compound; symmetry; theory; remark; highest zone-center phonon frequency [cm-1]
Ga3AsSb2; I-4m2; r²SCAN; without LO-TO splitting; 244